Formula; System; Functional; Remark; Result
polar orthorhombic (Pca21) ZrO2 with Ce on 3.12% of the cation sites; stress-free, one quasi-random Zr31CeO64 cell; r²SCAN+rVV10; -; "average Bader charge of Ce 2.41 e; average Bader charge of Zr 2.69 e; average Bader charge of O -1.34 e"
polar o-HfO2 with 37.5% of the cations replaced by Ce; stress-free, one quasi-random Hf20Ce12O64 cell; r²SCAN+rVV10; the polar phase is strongly distorted; "average Bader charge of Ce 2.41 e; average Bader charge of Hf 2.73 e; average Bader charge of O -1.30 e"
ZrO2:Ce (6.25 cat%) in the monoclinic P21/c phase; clamped to the polar phase's (111) plane at +2% biaxial strain, in its own lowest orientation, one quasi-random Zr30Ce2O64 cell; r²SCAN+rVV10; -; "average Bader charge of Ce 2.40 e; average Bader charge of Zr 2.68 e; average Bader charge of O -1.33 e"
Ce-doped antipolar orthorhombic Pbca ZrO2 with 9.38% of the cation sites occupied by Ce; stress-free, one quasi-random Zr29Ce3O64 cell; r²SCAN+rVV10; -; "average Bader charge of Ce 2.41 e; average Bader charge of Zr 2.69 e; average Bader charge of O -1.33 e"
polar o-Hf0.5Zr0.5O2 with 6.25% of the cations replaced by Ce; (001) film at +2% biaxial strain, one quasi-random Hf15Zr15Ce2O64 cell; r²SCAN+rVV10; -; "average Bader charge of Ce 2.42 e; average Bader charge of Hf 2.73 e; average Bader charge of Zr 2.69 e; average Bader charge of O -1.35 e"
polar o-ZrO2 with 25% of the cations replaced by Ce; stress-free, one quasi-random Zr24Ce8O64 cell; r²SCAN+rVV10; the polar phase is strongly distorted; "average Bader charge of Ce 2.41 e; average Bader charge of Zr 2.69 e; average Bader charge of O -1.31 e"
Ce-doped tetragonal Hf0.5Zr0.5O2 (P42/nmc) with 6.25% of the cation sites substituted; stress-free, one quasi-random Hf15Zr15Ce2O64 cell; r²SCAN+rVV10; -; "average Bader charge of Ce 2.42 e; average Bader charge of Hf 2.74 e; average Bader charge of Zr 2.70 e; average Bader charge of O -1.35 e"
polar o-Hf0.5Zr0.5O2 with 12.5% of the cations replaced by Ce; (001) film at +2% biaxial strain, one quasi-random Hf14Zr14Ce4O64 cell; r²SCAN+rVV10; -; "average Bader charge of Ce 2.42 e; average Bader charge of Hf 2.73 e; average Bader charge of Zr 2.69 e; average Bader charge of O -1.34 e"